Simulation summary

Q: What does RPA@r2SCAN give for GaAsO$_3$ (R3m)?
A: The enthalpy of formation is -1.67 eV/atom.

Q: What does BEEF-vdW give for Co$_2$CrTe$_4$ (P$\bar{4}$2m) (remark: not the ground state; doubtful)?
A: The enthalpy of formation is 0.02 eV/atom.

Task: estimate the B3LYP+SOC result for MgCd2HgS4 (I-42m) (+1% biaxial strain in the (001) plane).
Answer: computed band gap 2.38 eV

Task: estimate the SCAN+rVV10 result for Ba$_3$PtAu$_2$P$_3$ (R32).
Answer: average volume per atom 24.7 Å^3/atom

Task: estimate the r2SCAN result for Na$_2$Li$_2$BaP$_2$ (R$\bar{3}$m) (remark: without LO-TO splitting).
Answer: ω$_{max}$(Γ) 353 1/cm

Q: What does r2SCAN give for HfZr2Ti3Al6 (C2/m)?
A: The average bond length from Hf to its 12 closest atoms is 2.912 Å and the average bond length from Zr to its 12 closest atoms is 2.922 Å.

Task: estimate the HISS result for VAu$_3$ (P4/nmm).
Answer: computed band gap 0.00 eV

Q: What does MACE-MPA-0 (machine-learned potential) give for TiRh5 (Cmmm)?
A: The average volume per atom is 14.2 Å^3/atom.